First-principles data

- tetragonal Hf2(BO4)(PO4) (space group I-4m2, tetragonal): r2SCAN E_f -3.14 eV atom⁻¹
- monoclinic Ca12Se3F20 (space group C2/m, monoclinic): r2SCAN G-modulus 32 GPa, elastic modulus (E) 84 GPa
- Sc2Se3 (space group R-3m): r2SCAN total magnetic moment per atom 0.00 μ_B/atom
- tetragonal AgCu2AsSe4 (space group I-42m, tetragonal): HSE06+D3 E_f -0.15 eV atom⁻¹
- monoclinic Ba2ErPaO6 (space group C2/m, monoclinic): r2SCAN+rVV10 density ρ 7.80 g/cc, formation energy with respect to competing phases -70 meV per atom
- trigonal BiTh3Te2 (space group P-3m1, trigonal): anisotropic Eliashberg theory in PBEsol anisotropic Eliashberg Tc 0.0 K
- tetragonal LiLaPt2O4 (space group P4_2/mmc, tetragonal), temperature: 300: r2SCAN c-axis lattice thermal conductivity at 300 K from the Boltzmann transport equation with r2SCAN 16.01 W/(m K)
- monoclinic Pd3SnO8 (space group P2_1/m, monoclinic): r2SCAN density ρ 6.43 g/cc, atomization energy per atom 3.96 eV atom⁻¹
- rhombohedral ThHf8Se18 (space group R-3m, rhombohedral): r2SCAN+rVV10 V/N 26.2 Å^3/atom
- rhombohedral BeHg6 (space group R-3, rhombohedral): r2SCAN density ρ 12.19 g/cc, formation energy with respect to competing phases 141 meV per atom, atomization energy per atom 0.80 eV atom⁻¹, electronic density of states at the Fermi level N(EF) 0.32 per eV per atom
- B2O3NH3 (space group P21): the Bethe-Salpeter equation (on r2SCAN's bands) S1 exciton binding energy (BSE) 1.906 eV, ΔEST 458.2 meV, f_osc (first bright exciton, optimal polarization) 21.0 per nm³, total oscillator strength f_tot of the first bright exciton 6.99 per nm³, energy of the first non-dark singlet exciton relative to the lowest singlet 0.000 meV, splitting between the lowest singlet and the lowest bright exciton 0.000 meV
- SnGeSi2 (space group I-42d): Boltzmann equation in the hybrid HSE06 relative coherence contribution to the lattice thermal conductivity at 300 K (HSE06) 0.00 %, anisotropy factor κ_lat(max)/κ_lat(min) at T = 300 K from the BTE with the HSE06 hybrid functional 1.12, lowest principal lattice thermal conductivity (LTC) at 300 K from an HSE06 phonon BTE calculation 52.78 W/(m K), mode-averaged phonon linewidth normalized by frequency at 300 K with the HSE06 hybrid functional 0.2 %, average lattice thermal conductivity at 300 K from the Boltzmann transport equation (HSE06) 56.99 W/(m K)
- tetragonal MgBe3Te4 (space group I-42m, tetragonal): r2SCAN B0 53 GPa
- Hg3Te2I2 (space group Cmm2), (010) surface: r2SCAN+rVV10 surface energy per unit area 0.32 J/m²
- rhombohedral ordered Sn0.75Ge0.25S (space group R3, rhombohedral): r2SCANh total (electronic + ionic) dielectric constant 22.7
- FeCoSi2 (space group R3): r2SCAN+DMFT at 600 K with a fixed double counting, paramagnetic, from the conductivity under 0.5 eV ħω_p (DMFT, σ(ω) integrated from 0 to 0.5 eV) 2.36 eV
- MgSc3CrZr3N8 (space group R-3m), wavelength: 633, thickness: 10: r2SCAN, for the best-conducting or the mean polarisation lowest plasmon energy (best-conducting or mean polarization) 1.73 eV
- trigonal Ca4SnTe5 (space group P-3m1, trigonal): r2SCAN density ρ 4.64 g/cc, formation energy with respect to competing phases 33 meV per atom, atomization energy per atom 3.85 eV atom⁻¹
- rhombohedral Li2Sn2TeSe2 (space group R-3m, rhombohedral): r2SCANh optical dielectric constant 12.57, lowest optical phonon frequency at Γ -12 cm^-1, ω_max(Γ) with LO–TO splitting 366 cm^-1
- trigonal Pb3Te2Se (space group P-3m1, trigonal), temperature: 900, bands: hse06, carriers: electrons, doping: 19: phonons at Γ and the response to a field (r2SCAN+rVV10) zero-frequency dielectric constant ε(0) given to AMSET 248.9, effective polar optical phonon energy 16 meV
- tetragonal CdScTe (space group P4/nmm, tetragonal): r2SCAN+rVV10 density ρ 6.50 g/cc, formation energy with respect to competing phases 171 meV per atom, atomization energy per atom 3.45 eV atom⁻¹, electronic density of states at the Fermi level N(EF) 0.66 per eV per atom
- NiF2 (space group Pbcn), (110) surface: r2SCAN ionization potential 7.21 eV
- tetragonal ErReO5 (space group I-4, tetragonal): PBE0 (remark: without LO-TO splitting) maximum zone-center phonon frequency (no LO-TO splitting) 1068 cm^-1
- SrLa2O4 (space group Fd-3m): HSE06 BTE-calculated a-axis lattice thermal conductivity κL at T = 300 K at the HSE06 level 7.82 W/(m K), lattice thermal conductivity along the b axis at 300 K from the Boltzmann transport equation with HSE06 7.82 W/(m K), κL along c at 300 K (HSE06, phonon BTE) 7.82 W/(m K), phonon mean free path at which the normalized cumulative κL reaches 0.5 (BTE with HSE06, T = 300 K) 95.8 nm, directionally averaged lattice thermal conductivity κL of the isotopically pure crystal at 300 K from the HSE06 phonon BTE 7.83 W/(m K), HSE06-BTE ratio of four-phonon to total scattering for heat-conducting modes at T = 300 K 4.8 %